{"formula": "TaSiC2", "sg": "P-4m2", "case": "neutral Va_C (next to 2 Si and 2 Ta), 32-atom supercell", "xc": "rev-vdW-DF2", "near-Fermi-level density of states (DOS, window half-width ≈ 0.4 eV) [states/eV per atom]": 0.332}
{"formula": "Au3Ag5 (1 0 0)", "sg": "I-4m2", "case": "4.1 Å thick layer", "xc": "DFT-PBEsol", "surface energy [J/m²]": 1.19}